First-principles data

| Compound | Space group | Theory | Remark | Result |
|---|---|---|---|---|
| Mg8Au2Ga3 | Cmmm | r2SCAN meta-GGA | - | electronic density of states N(EF) with SO coupling 0.33 per eV per atom |
| Au2ZnSn2 | P21/m | r2SCAN meta-GGA | - | worst-axis resistivity scaling figure of merit ρ0 × λ 14.3 ×10⁻¹⁶ Ω m² |
| double perovskite Cs2NaErBr6 | - | r2SCAN+rVV10 | 4f levels left out | theoretical smallest direct gap 4.89 eV |
| Sr3Zn2In2Ge4 (strontium zinc indium germanide) | P-3m1, #164 | r2SCAN meta-GGA | - | reflectance at 450 nm 54 %; reflectance at 550 nm 50 %; reflectance at 633 nm 53 %; reflectance at 650 nm 53 % |
| CaPdSn4 intermetallic | P21/m, #11 | r2SCAN meta-GGA | - | average volume of calcium atoms by Bader partitioning 15.7 Å^3; average volume of palladium atoms by Bader partitioning 21.7 Å^3; average volume of tin atoms by Bader partitioning 28.2 Å^3 |
| ZnInGaSn intermetallic | F-43m, #216 | r2SCAN meta-GGA | - | density of states at the Fermi energy 0.42 per eV per atom |
| Ti6In2C (titanium indium carbide) | Fm-3m, #225 | r2SCAN meta-GGA | - | per-atom electron population of the occupied C(2p) states 3.4; DOS-weighted average of E − EF over occupied C 2p states -3.68 eV |
| KTl2CeCl6 (potassium thallium cerium chloride) | P21/c, #14 | r2SCAN+U | - | average volume per atom 33.0 Å^3/atom |
| C3H4AgN3 | Pna21 | r2SCAN+rVV10 | - | DOS effective mass md* of the conduction band 1.3 m0; effective density of states for electrons at T = 300 K 3.9e+19 per cm³; energy difference between the first and second conduction bands 0.47 eV; hole effective mass mh* 4.8 m0; hole DOS effective mass 16 m0; 300 K effective density of valence-band states NV 1.6e+21 per cm³ |
| YCo4Al8 intermetallic | I4/mmm, #139 | r2SCAN meta-GGA | - | Re(ε) at 633 nm 1.1; Im(ε) at 633 nm 15 |
| K2MgNp3O12 (potassium magnesium neptunium oxide) | C2/m, #12 | r2SCAN meta-GGA | - | ΔEf -2.71 eV per atom |
| SrSn2Se3 (strontium tin selenide) | Pmc21, #26 | r2SCAN with spin–orbit coupling | - | magnitude of the valence-band spin splitting 43 meV; valence-band linear Rashba/Dresselhaus spin-splitting coefficient 0.62 eV Å; CB spin splitting 0.00 meV; CB spin-splitting coefficient α 0.18 eV Å |